First-principles data

With r2SCAN meta-GGA, we obtain for AgTa3O8 [Ibam, No. 72] an average atomic basin volume of silver from Bader analysis of 17.6 Å^3, an average atomic basin volume of tantalum from Bader analysis of 8.7 Å^3 and an average atomic basin volume of oxygen from Bader analysis of 11.2 Å^3.
With r2SCAN+rVV10, we obtain for Fr4OBr2 [I4/mmm, No. 139] an average atomic basin volume of francium from Bader analysis of 43.4 Å^3, an average atomic basin volume of oxygen from Bader analysis of 18.1 Å^3 and an average atomic basin volume of bromine from Bader analysis of 49.4 Å^3.
Calculations on CaCuO2 [Cmcm, No. 63] with r2SCAN+U yield an average atomic basin volume of calcium from Bader analysis of 11.6 Å^3, an average atomic basin volume of copper from Bader analysis of 11.4 Å^3 and an average atomic basin volume of oxygen from Bader analysis of 13.5 Å^3.
With r2SCAN meta-GGA, we obtain for Gd2Co2Hg [Cmmm] an average atomic basin volume of gadolinium from Bader analysis of 18.7 Å^3, an average atomic basin volume of cobalt from Bader analysis of 17.9 Å^3 and an average atomic basin volume of mercury from Bader analysis of 31.6 Å^3.